First-principles data

wurtzite-type Al0.67Sc0.33N with lutetium substituted on 12.5% of the cation sites, fully relaxed, single Al26Sc16Lu6N48 SQS, single domain by DFT (r2SCAN) (remark: the same calculation in r2SCAN+rVV10 missed its lab check) → piezoelectric strain constant d33 35.3 pm/V, piezoelectric strain constant d31 -12.7 pm/V, piezoelectric strain constant d15 -1.9 pm/V, d33,f of a substrate-clamped film along the c axis 16.19 pm/V
Gd,Nb-codoped polar orthorhombic HfO2 (Pca2₁) with 3.12% Gd and 3.12% Nb on the cation sites, 0 GPa, Hf30GdNbO64 quasirandom supercell, single configuration, single domain, 1-axis on the long axis, 3-axis on the polarization vector as defined from cubic fluorite by DFT (LDA) (remark: not checked against measurements) → piezoelectric strain constant d33 -2.7 pm/V, piezoelectric strain constant d31 -1.7 pm/V, piezoelectric strain constant d32 -1.8 pm/V, piezoelectric strain constant d15 -1.7 pm/V, piezoelectric strain constant d24 7.9 pm/V, d33,f of a substrate-clamped film along the c axis -3.85 pm/V
wz-AlN:Mg,Ti with 4.17% Mg and 4.17% Ti as percentages of all cation sites, fully relaxed, single Al44Mg2Ti2N48 SQS, single domain by hybrid DFT (HSE06) (remark: the same calculation in r2SCAN+rVV10 missed its lab check) → piezoelectric strain constant d33 6.3 pm/V, piezoelectric strain constant d31 -2.5 pm/V, piezoelectric strain constant d15 -2.5 pm/V, d33,f of a substrate-clamped film along the c axis 4.65 pm/V
charge-compensated Gd/Ce co-doped polar orthorhombic HfO2 (Pca2_1) with Gd on 6.25% and Ce on 3.12% of cation sites and vacancies on 1.56% of O sites, 0 GPa, Hf29Gd2CeO63 quasirandom supercell, single configuration, single domain, 1-axis on the long axis, 3-axis on the polarization vector as defined from cubic fluorite by hybrid DFT (HSE06) (remark: not checked against measurements) → piezoelectric strain constant d33 -1.6 pm/V, piezoelectric strain constant d31 -3.4 pm/V, piezoelectric strain constant d32 -1.7 pm/V, piezoelectric strain constant d15 -3.1 pm/V, piezoelectric strain constant d24 6.1 pm/V, d33,f of a substrate-clamped film along the c axis -3.14 pm/V
Al,Ta-codoped polar orthorhombic HfO2 (Pca2₁) with 6.25% Al and 6.25% Ta on the cation sites, 0 GPa, Hf28Al2Ta2O64 quasirandom supercell, single configuration, single domain, 1-axis on the long axis, 3-axis on the polarization vector as defined from cubic fluorite by DFT (LDA) (remark: not checked against measurements) → piezoelectric strain constant d33 -2.4 pm/V, piezoelectric strain constant d31 -3.3 pm/V, piezoelectric strain constant d32 -1.7 pm/V, piezoelectric strain constant d15 -3.1 pm/V, piezoelectric strain constant d24 8.3 pm/V, d33,f of a substrate-clamped film along the c axis -3.92 pm/V
wurtzite AlN with Sc on 16.7% of the cation sites, with the dopants confined to every second basal plane, stress-free, Al40Sc8N48 cell, single domain by hybrid DFT (HSE06) → piezoelectric strain constant d33 9.2 pm/V, piezoelectric strain constant d31 -3.6 pm/V, piezoelectric strain constant d15 -2.8 pm/V, d33,f of a substrate-clamped film along the c axis 6.20 pm/V
cation-deficient wurtzite AlN with 6.25% of cation sites vacant to compensate Zr on 18.8% of cation sites, fully relaxed, single Al36Zr9N48 SQS, single domain by DFT (r2SCAN) (remark: the same calculation in r2SCAN+rVV10 missed its lab check) → piezoelectric strain constant d33 10.5 pm/V, piezoelectric strain constant d31 -3.9 pm/V, piezoelectric strain constant d15 -3.0 pm/V, d33,f of a substrate-clamped film along the c axis 7.17 pm/V
polar orthorhombic (Pca21) HfO2 with La on 12.5% of the cation sites, Ce on 6.25% of the cation sites and compensating vacancies on 3.12% of the O sites, stress-free, one quasi-random Hf26La4Ce2O62 cell, single domain, axis 1 the long one and 3 along the polarization as counted from fluorite by DFT (r2SCAN) (remark: not checked against measurements; the polar phase is strongly distorted) → piezoelectric strain constant d33 -0.8 pm/V, piezoelectric strain constant d31 -3.0 pm/V, piezoelectric strain constant d32 -1.2 pm/V, piezoelectric strain constant d15 1.1 pm/V, piezoelectric strain constant d24 6.4 pm/V, d33,f of a substrate-clamped film along the c axis -2.07 pm/V